DFT results

According to MACE-MPA-0 (machine-learned potential), SnZrSrCaO<sub>6</sub> (space group No. 123) has a formation energy of -2.78 eV per atom.
At the PBE level, GaInNAs (space group No. 24) shows a lowest optical phonon at the zone centre (negative if imaginary) of 76.65 cm⁻¹.
According to PBE+U, Eu<sub>2</sub>BaSiO<sub>5</sub> (space group No. 140) has a magnetic moment of 1.56 μB per atom.
According to SevenNet-0 (machine-learned potential), CoPt2PdSi4 (space group Pm) has a shear modulus (Hill average) of 35.99 GPa, a Young's modulus (Hill average) of 100.2 GPa, a Poisson's ratio (Hill average) of 0.393, a longitudinal speed of sound in a polycrystal of 4.598 km/s, a transverse speed of sound in a polycrystal of 1.932 km/s and an elastic Debye temperature of 267.5 K.